rev-vdW-DF2 predicts that H/Ru(10-10) (H adlayer at 14.4 at./nm² (10 at./cell), energetically preferred site of the most weakly held atom, rest of the layer still on the surface) has a smallest of the three hydrogen vibration frequencies in the rigid-lattice approximation of 668 cm-1, a H vibrational frequency (second highest of three modes, frozen lattice) of 795 cm-1 and a largest of the three hydrogen vibration frequencies in the rigid-lattice approximation of 1196 cm-1.
rev-vdW-DF2 gives the transition state for diffusion of H into the Si/Ti-terminated C54-TiSi2(131) surface (axes a < b < c, the most weakly bound atom of an adsorbed layer of 9.5 H atoms/nm² (7 per cell), with the others left on the surface, between its most stable site on the surface and that up to 2.15 Å deep) a ν_⊥(H) (lower of two modes perpendicular to the path, fixed host) of 920 cm-1 and a higher of the two H vibrational frequencies perpendicular to the path (host atoms fixed) of 1434 cm-1.